Computed values

formula  space group  case  method  remark  result
corundum (Al2O3)  -  interstitial Au, spin-1/2 center with charge 0 and roughly C1 symmetry  DD-PBE0 on HSE06 geometries  this charge is never the stable one  sum of Al atomic spin populations 0.17 electrons; sum of Au atomic spin populations 0.24 electrons; sum of O atomic spin populations 0.59 electrons
a free-standing (11-20) film of 10 cation layers cut from wurtzite (P63mc) GaN  -  with 3 H2O taken up on each face per 29 Å² cell  LDA on r2SCAN+rVV10 geometries  not checked against measurements; sensitive to the arrangement of H  vacuum-level difference ΔE_vac between the two sides (absolute value) 0.00 eV
bare Pd(111)  -  C atom (in C2H5; bonded to 2 H and C, and to Pd of the surface; one of 2 alike) of reacted AlEt3 (split into C2H5Al (on Pd) and 2 × C2H5 (on Pd)), coverage 0.95 per nm²  PBEsol ΔSCF on r2SCAN+rVV10 geometries  not checked against measurements; other products may be lower  core-level C 1s binding-energy shift (relative to C bonded to 2 H, C and Al in gaseous AlEt3, after adding the adsorbate-free surface's work function) -0.80 eV
hydroxylated monoclinic-ZrO2(001) slab with 7.5 nm⁻² bridging OH  -  recoil ejection of OH from the surface, single trajectory, recoil energy 7.275 eV, whole OH group kicked along the outward surface normal, 2 O–Zr bonds to the surface, group's O atom 0.48 Å below the topmost atom, 1.07 nm² cell, 0 K  r2SCAN molecular dynamics  -  net potential-energy increase ΔEp after 62.1 fs 5.44 eV
TaSi2  P6222  N_{i} migration, parallel to the (001) plane, where diffusion is fastest, p(N2) = 1 bar, dilute limit, compound formation neglected  PBEsol + harmonic transition-state theory on rescaled r2SCAN geometries and vibrations  not checked against measurements; a lower path may have been missed  base-10 logarithm of the permeability in atoms per meter per second at 100 °C -15.0; base-10 logarithm of the permeability in atoms per meter per second at 400 °C -0.6; base-10 logarithm of the permeability in atoms per meter per second at 800 °C 6.3
Ni2Al3  P-3m1  Sn diffusing by the vacancy mechanism, substituting for Al, as a complex with a vacant Al site  r2SCAN meta-GGA  this method missed its lab check; an upper bound  activation energy of diffusion at a fixed vacancy concentration 0.68 eV
missing oxygen atom with 2 added fluorine atoms near the Si(001)/Si4O5N2 interface  -  z = 4.7 Å into amorphous Si4O5N2, with z = 0 at interface 1  HISS  one site in one model; the defect moves or rebonds away from this site; its rebonding leaves an atom further out short of a bond; its depth differs with its charge; not checked against measurements  Eb relative to 2 isolated F atoms (Eb > 0 if bound), EF at the valence band maximum of Si 12.29 eV; binding energy relative to 2 atomic F (positive if bound), Fermi level at the center of the Si bandgap 13.00 eV
Ta2AlC  P63/mmc  interstitial B, most stable site, B takes a site of C and pushes that atom out, B next to 6 Ta, host C displaced off the lattice sites  r2SCAN meta-GGA  -  ħω_min of the three B normal modes (frozen host) 81 meV; B vibrational energy ħω (middle of three modes, frozen host lattice) 90 meV; energy of the highest of the three local vibrational modes of B in a frozen host lattice 92 meV